DFT results

wurtzite aluminium nitride, Li on the Al site next to B on the Al site (Li_{Al}–B_{Al}), charge -1, spin 1/2, about C1 symmetry, nucleus: Al with 4 N at 1.88 to 1.93 Å, 4.31 Å from the atom with the most spin
functional: HSE06 hybrid DFT
quadrupole coupling constant CQ(²⁷Al): 2.89 MHz
asymmetry parameter of the electric-field-gradient (EFG) tensor: 0.57
N↑ − N↓ in the atom's Voronoi cell: 0.010 electrons
net s-electron spin within the atom's projector augmented-wave sphere: 0.001 electrons
net p-electron spin within the atom's projector augmented-wave sphere: 0.005 electrons
d contribution to the site's PAW-sphere spin magnetisation: 0.002 electrons

corundum (aluminum(III) oxide), Ca on the Al site next to C on the O site (Ca_{Al}–C_{O}), charge -1, spin 1, about C1 symmetry, nucleus: Al with 5 O at 1.85 to 1.98 Å and 1 C at 2.08 Å, 2.08 Å from the atom with the most spin
functional: r2SCAN on HSE06 geometries
quadrupole coupling constant CQ(²⁷Al): -3.51 MHz
N↑ − N↓ in the atom's Voronoi cell: 0.058 electrons